Computed values

Within r²SCAN, stannite Cu2CdSnS4 is found to have a volume per atom of 21.2 Å³/atom.
monoclinic MoSSe [Cm] was studied in r2SCAN+D3(BJ), where its minimum distance from Se to its nearest neighbors equals 2.526 Å and its longest Se bond length in the first coordination shell equals 2.531 Å.
Co2HfSi2 [I4/mmm] (+3.6% shear strain between [100] and [001]) was studied in MACE-MPA-0 (machine-learned potential), where its elastic strain energy equals 5.704 meV per atom and its τ equals 3.750 GPa.
Within GGA-PBEsol, tetragonal HfNb2Au [P4/mmm] (remark: doubtful) is found to have a Fermi-surface average of v_F of 3.036 10⁵ m/s.
tetragonal SiGe9 [I-4m2] (-1.6% [110] uniaxial strain) was studied in Tersoff (force field), where its volume per atom equals 22.2 Å³/atom.
Within MACE-MPA-0 (machine-learned potential), Sc2AuAg [P4/mmm] is found to have a modulus of rigidity (Hill average) of 36.57 GPa, a Hill Young's modulus E_H of 94.86 GPa, a C11 of 115.0 GPa, a C12 of 61.04 GPa, a C13 of 60.14 GPa and a C33 of 108.4 GPa.
Within HSE, tetragonal Ag2HgPbTe4 [I-42m] is found to have a DOS within ~0.2 eV of E_F of 0.089 states/eV per atom.
orthorhombic Ni5Al [Cmmm] (-1.5% [001] uniaxial strain) was studied in EAM (force field) (remark: without LO-TO splitting), where its highest Γ-point phonon frequency equals 361 cm⁻¹.
Within GGA-PBEsol, W2CSi [Pmc21] is found to have a wavenumber of the lowest-lying optical phonon at the Brillouin zone centre (negative if imaginary) of 79.22 cm⁻¹.
Within PET-OMat-S (machine-learned potential), tetragonal ScRhZn2 [I4/mmm] is found to have an incompressibility of 114 GPa.
tetragonal AlPN2 [P-4m2] was studied in GGA-PBEsol, where its DOS within ~0.2 eV of E_F equals 0.237 states/eV per atom.
Within SevenNet-l3i5 (machine-learned potential), tetragonal HfTaGa [P4/nmm] (remark: without LO-TO splitting) is found to have a highest Γ-point phonon frequency of 216 cm⁻¹.
Within HSE, Ti2TaAl3 [Pmmm] is found to have a Debye temperature Θ_D from the average sound velocity of 491.2 K.
Within WC, orthorhombic ZrTiGe2O8 [Immm] (remark: doubtful: it includes the strain energy of another functional's geometry) is found to have an energy relative to the composition-weighted average of TiGeO4 and ZrGeO4 in their Cmmm forms of 5.796 meV per atom.
orthorhombic Sn2Ge3 [Imm2] was studied in optB88-vdW, where its volume per atom equals 29.5 Å³/atom.
Within GGA-PBEsol, WFe5 [P-62m] is found to have a DOS within ~0.2 eV of E_F of 1.152 states/eV per atom, a modulus of rigidity (Hill average) of 165.0 GPa, a Hill Young's modulus E_H of 421.9 GPa, a C11 of 528.4 GPa, a C12 of 243.3 GPa and a C13 of 174.1 GPa.
trigonal Hf2Ti2CN3 [P-3m1] was studied in r2SCAN+rVV10, where its calculated energy gap equals 0.00 eV.
9R-BaRuO3 [R-3m] was studied in GGA-PBEsol (remark: doubtful: the average over energy may be far from the value at the Fermi level itself, and can even change the other way), where its DOS within ~0.4 eV of E_F equals 0.590 states/eV per atom.
Within r²SCAN, orthorhombic Pt3Pd3Ag3CdIn2 [Cmm2] is found to have a Debye temperature Θ_D from the average sound velocity of 247.8 K.
Within r²SCAN, tetragonal VNbWC3 [I4mm] (+1.5% [100] uniaxial strain) is found to have a volume per atom of 10.4 Å³/atom.
Within MS-PBEl, hexagonal Ti3Co2Ir3 [P-62m] (-2.4% [0001] uniaxial strain) is found to have a DOS within ~0.2 eV of E_F of 0.979 states/eV per atom.
triclinic SnPb2O4 [P1] (+4.5% biaxial (001) strain at constant perpendicular cell length) was studied in LDA, where its calculated smallest direct gap equals 1.821 eV.
Within GGA-PBEsol, rhombohedral Mg6SeTe5 [R3] is found to have a CBM effective mass of 0.18 mₑ.
Within PET-MAD-S 1.6 (machine-learned potential), orthorhombic ZrTi5Ga2N2 [Amm2] is found to have a modulus of rigidity (Hill average) of 93.16 GPa, a Hill Young's modulus E_H of 226.6 GPa, a ν_H of 0.216, a polycrystalline P-wave velocity of 6.615 km s⁻¹, a polycrystalline transverse sound velocity of 3.981 km s⁻¹ and a Debye temperature Θ_D from the average sound velocity of 543.0 K.